Calculated properties

orthorhombic Ti3ZrN2 [Amm2], (010) facet, 6.9 Å thick by LDA -> workfunction 3.63 eV
tetragonal ScCaSe2 [P4/nmm] by vdW-DF-cx -> mean density of states in a window of roughly ±0.2 eV centred on EF 0.366 states/eV per atom
tetragonal Cu2RuTa [I4/mmm], (100) facet, 9.1 Å thick by HSE06 -> calculated bandgap energy 0.00 eV
rhombohedral Zn4Cd3Se7 [R3], V_Zn^× (site 2 of 2), 42-site supercell, all Δμ = 0 relative to the elemental phases by MACE-MPA-0 (machine-learned potential) -> E_f 1.93 eV